Calculated properties

With PBEsol ΔSCF on r2SCAN+rVV10 geometries, we obtain for a surface Pd atom (bonded to 9 Pd, and to O of the adsorbate; 0.1 Å above the adsorbate-free surface's top heavy atom) beside intact adsorbed iPrOH on clean Pd(111) (coverage 0.95 per nm²) an E_B(Pd 3d5/2) (E_F = 0, calibrated to one experimental line) of 334.92 eV and a ΔBE(Pd 3d5/2) vs. the substrate peak of -0.17 eV.